First-principles data

formula  space group  system  functional  remark  substitution energy [eV]
intermetallic MgNiAu6  P4/mmm  Ca_Mg, 1 out of 4  rev-vdW-DF2  doubtful: it includes the strain energy of another functional's geometry  -0.4
α-arsenic telluride  -  Be_As (6-fold site), 1 out of 12  rVV10  doubtful  0.5
barium copper arsenide BaCu4As2  R-3m  Si_As, 1 out of 8  r2SCAN+SOC  doubtful: it includes the strain energy of another functional's geometry  0.6
Ge3SeTe2  P3m1  P_Se, 1 out of 4  HSE06 hybrid DFT  doubtful: it includes the strain energy of another functional's geometry  1.1
intermetallic Ca2AgIn  Fm-3m  Hg_Ag, 1 out of 8  mBEEF  doubtful: it includes the strain energy of another functional's geometry  -0.6
La3MnGaS7  P63  As substituting for S (site 1 of 3), 1 in 14  SevenNet-0 (machine-learned potential)  not the ground state  2.4
AlNb2C MAX phase  -  Sn_Al, 1 out of 8  BEEF-vdW  doubtful: it includes the strain energy of another functional's geometry  0.4
Li4TeO5  P-1  Mg_Li (site 2 of 5), 1 out of 16  rev-vdW-DF2  doubtful: it includes the strain energy of another functional's geometry  -0.9
monoclinic silver carbonate  -  Zr_Ag, 1 out of 12  GGA-PBEsol  doubtful: the cell isn't fully relaxed  -3.5
copper(I) phosphide  P6_3cm  Sn_P, 1 out of 6  HSE06 hybrid DFT  -  1.0
intermetallic V2W  Fd-3m  Cr_V, 1 out of 16  PET-OMat-S (machine-learned potential)  -  0.1
intermetallic Ca3YAu4  Im-3m  Mg_Ca, 1 out of 12  r2SCAN+SOC  -  0.6
L12 TaRh3  Pm-3m  Sb substituting for Rh, 1 in 24  HSE06 hybrid DFT  doubtful: it includes the strain energy of another functional's geometry  0.4
Y2IrNi3  R-3m  Co substituting for Ir, 1 in 4  MACE-MPA-0 (machine-learned potential)  -  1.3
zinc-blende gallium antimonide  -  Na_Ga, 1 out of 16  PET-OMat-S (machine-learned potential)  -  1.3
lanthanum hafnium arsenide La4HfAs5  I4  P_As (next to 2 Hf and 4 La), 1 out of 15  PET-MAD-S 1.6 (machine-learned potential)  -  -0.1
tungsten titanium molybdenum sulfide WTiMo2S8  P3m1  Nb_Mo (site 1 of 2), 1 out of 6  r2SCAN+D3(BJ)  -  -0.7
Ni2SrSi2N  I4/mmm  Ca_Sr, 1 out of 5  r2SCAN meta-GGA  -  -0.1
tantalum aluminum germanide Ta4AlGe  P4/mcc  Ti_Ta, 1 out of 16  HSE06 hybrid DFT  -  -0.3
platinum indium phosphide Pt8In2P  Cmmm  Ge_In, 1 out of 6  r2SCAN meta-GGA  -  1.0
VRh2Ga  P4/mmm  Au substituting for Rh, 1 in 16  MS-B86bl  doubtful: it includes the strain energy of another functional's geometry  0.9
C54-titanium disilicide  -  W_Si, 1 out of 24  r2SCAN+SOC  doubtful: it includes the strain energy of another functional's geometry  2.0
ScIn3Ga4N8  Pm  C substituting for N (site 8 of 8), 1 in 16  r2SCAN meta-GGA  -  3.2
CrSc2SbO8  Cmmm  Ca_Sc, 1 out of 8  GGA-PBEsol  -  3.7